{"compound": "face-centered cubic platinum(0 0 1) slab", "system": "3.9 Å thick film", "method": "PBEsol", "density of states N(E) averaged over approximately EF ± 0.2 eV [states/eV per atom]": 1.766}
{"compound": "ThCr2Si2-type Pd2LaAs2", "method": "WC", "density of states N(E) averaged over approximately EF ± 0.2 eV [states/eV per atom]": 0.333}
{"compound": "rhombohedral ordered Sn2.5Ge0.5C2", "space_group": "R3m", "method": "r2SCAN+D3(BJ)+SOC", "density of states N(E) averaged over approximately EF ± 0.2 eV [states/eV per atom]": 0.113}
{"compound": "tetragonal Ga2Sc2Li", "space_group": "P4/mbm", "method": "PBE", "density of states N(E) averaged over approximately EF ± 0.2 eV [states/eV per atom]": 0.743, "VRH shear modulus G [GPa]": 34.88, "aggregate Young's modulus Y (VRH) [GPa]": 87.93, "c11 [GPa]": 88.46, "c12 [GPa]": 31.41, "c13 [GPa]": 56.51}
{"compound": "rhombohedral Zr2NC(11-20) slab", "space_group": "R-3m", "system": "4.9 Å thick film", "method": "PW91", "density of states N(E) averaged over approximately EF ± 0.2 eV [states/eV per atom]": 0.419}
{"compound": "alpha-elemental iron(1 1 1) slab", "system": "8.9 Å thick film", "method": "PBEsol", "density of states N(E) averaged over approximately EF ± 0.2 eV [states/eV per atom]": 1.262, "spin polarization near the Fermi level [%]": 13.68, "maximum local spin moment [μB]": 2.704}
{"compound": "rhombohedral Zn2CuIrLu4", "space_group": "R-3m", "method": "PBEsol", "remark": "doubtful", "density of states N(E) averaged over approximately EF ± 0.2 eV [states/eV per atom]": 0.425}
{"compound": "orthorhombic MoTiSi4(1 1 0) slab", "space_group": "F222", "system": "8.2 Å thick film", "method": "PBE", "density of states N(E) averaged over approximately EF ± 0.2 eV [states/eV per atom]": 0.524}
{"compound": "ZnLi", "system": "(001)-oriented film, ~7 Å thick, outermost Li replaced by Mg", "method": "PBE", "remark": "doubtful", "density of states N(E) averaged over approximately EF ± 0.2 eV [states/eV per atom]": 0.310}
{"compound": "Mo", "space_group": "Im-3m", "system": "(111) surface, 10.0 Å film", "method": "LDA", "density of states N(E) averaged over approximately EF ± 0.2 eV [states/eV per atom]": 0.770}
{"compound": "β1-NiZn", "space_group": "P4/mmm", "system": "(110) surface, 9.4 Å film", "method": "LDA", "density of states N(E) averaged over approximately EF ± 0.2 eV [states/eV per atom]": 0.377}
{"compound": "AgAl", "space_group": "R-3m", "system": "(11-20) surface, 8.9 Å film", "method": "PBEsol", "remark": "doubtful", "density of states N(E) averaged over approximately EF ± 0.2 eV [states/eV per atom]": 0.402}